First-principles data

We ran r2SCAN+rVV10 on the V(110)/Ca-terminated CaZrO₃(010) (orthorhombic perovskite structure) interface and found that its vertical distance across the interface is 1.29 Å.

We ran r2SCAN+rVV10 on the Rh(111)/Si-terminated W₅Si₃(110) (W5Si3 structure) interface and found that its vertical distance across the interface is 1.55 Å.

When the Pt(001)/TiB(210) (FeB structure) interface is calculated with r2SCAN+rVV10, the vertical distance across the interface is 1.52 Å.

When the Li(110)/LaScO₃(100) (orthorhombic perovskite structure) interface is calculated with r2SCAN+rVV10, the vertical distance across the interface is 1.44 Å.

When the K(110)/SrF₂(111) (fluorite structure) interface is calculated with r2SCAN+rVV10, the vertical distance across the interface is 2.68 Å.

We ran r2SCAN+rVV10 on the Rh(001)/HfSiO₄(101) (zircon structure) interface and found that its vertical distance across the interface is 2.05 Å.

When the Ca(001)/ScN(001) (rock salt structure) interface is calculated with r2SCAN+rVV10, the vertical distance across the interface is 2.44 Å.

When the Pd(001)/HfGeO₄(112) (scheelite structure) interface is calculated with r2SCAN+rVV10, the vertical distance across the interface is 1.57 Å.

When the Au(001)/HfO₂(110) (polar orthorhombic hafnia structure) interface is calculated with r2SCAN+rVV10, the vertical distance across the interface is 2.30 Å.

We ran r2SCAN+rVV10 on Bi(0001) on SrHfO3(001) (orthorhombic perovskite structure) and found that its vertical distance across the interface is 2.42 Å.

We ran r2SCAN+rVV10 on Bi(0001) on PbF2(111) (fluorite structure) and found that its vertical distance across the interface is 2.76 Å.

When the AgMg(110)/Ga₂O₃(112̄0) (corundum structure) interface is calculated with r2SCAN+rVV10, the vertical distance across the interface is 1.70 Å.

When the TiAl(101)/CaO(110) (rock salt structure) interface is calculated with r2SCAN+rVV10, the vertical distance across the interface is 2.45 Å.

When Ru(0001) on CaCO3(10−14) (calcite structure) is calculated with r2SCAN+rVV10, the vertical distance across the interface is 2.23 Å.

When the Cu(111)/SrO(001) (rock salt structure) interface is calculated with r2SCAN+rVV10, the vertical distance across the interface is 2.59 Å.

We ran r2SCAN+rVV10 on the Sb(0001)/BN(0001) (layered boron nitride structure) interface and found that its vertical distance across the interface is 3.72 Å.

We ran r2SCAN+rVV10 on Cr(110) on SrHfO3(001) (orthorhombic perovskite structure) and found that its vertical distance across the interface is 1.40 Å.

When CuZn(110) on La2SiO5(100) (X1 oxyorthosilicate structure) is calculated with r2SCAN+rVV10, the vertical distance across the interface is 2.49 Å.

We ran r2SCAN+rVV10 on the Nb(110)/BeAl₂O₄(100) (olivine structure) interface and found that its vertical distance across the interface is 2.02 Å.

We ran r2SCAN+rVV10 on the Cr(110)/TaN(110) (rock salt structure) interface and found that its vertical distance across the interface is 1.81 Å.

When the Pd(001)/HfSiO₄(100) (zircon structure) interface is calculated with r2SCAN+rVV10, the vertical distance across the interface is 1.80 Å.

We ran r2SCAN+rVV10 on the Al(001)/LiF(001) (rock salt structure) interface and found that its vertical distance across the interface is 2.46 Å.

We ran r2SCAN+rVV10 on the Rh(001)/AlF₃(112̄0) (rhombohedral trifluoride structure) interface and found that its vertical distance across the interface is 1.93 Å.

When W(110) on NaCl(001) (rock salt structure) is calculated with r2SCAN+rVV10, the vertical distance across the interface is 2.98 Å.

We ran r2SCAN+rVV10 on the Cr(110)/LiNbO₃(112̄0) (lithium niobate structure) interface and found that its vertical distance across the interface is 1.29 Å.

When the W(110)/Zr-terminated CaZrO₃(010) (orthorhombic perovskite structure) interface is calculated with r2SCAN+rVV10, the vertical distance across the interface is 2.12 Å.

When Ba(110) on TeO2(100) (paratellurite structure) is calculated with r2SCAN+rVV10 (remark: the interface didn't stay intact), the vertical distance across the interface is -3.33 Å.

We ran r2SCAN+rVV10 on Au(001) on CeO2(111) (fluorite structure) and found that its vertical distance across the interface is 2.26 Å.

We ran r2SCAN+rVV10 on TiAl(101) on Zr-ended Zr2SnC(0001) (211 MAX structure) and found that its vertical distance across the interface is 2.58 Å.

When the Fe(110)/La₂O₃(0001) (A-type sesquioxide structure) interface is calculated with r2SCAN+rVV10, the vertical distance across the interface is 1.59 Å.

When the CuZn(110)/BAs(110) (zinc blende structure) interface is calculated with r2SCAN+rVV10, the vertical distance across the interface is 2.01 Å.

When the Ga(010)/B₂O₃(011̄1) (trigonal boria structure) interface is calculated with r2SCAN+rVV10, the vertical distance across the interface is 2.96 Å.